Simulation summary

D019 WCo3 in P63/mmc, at 600 K; r2SCAN; third-order force as a percentage of the second-order force for classical thermal displacements: 17; four-phonon scattering as a percentage of all scattering of heat-carrying phonons: 9; percent of lattice heat conduction due to interband phonon tunneling: 2
triclinic C1 N2 O4 Pr2 Si1 in P-1; r2SCAN; position of the strongest infrared absorption band: 2044 1/cm; maximum IR mode intensity: 4143 km/mol; total infrared intensity: 10063 km/mol; highest polar LO phonon frequency: 2131 1/cm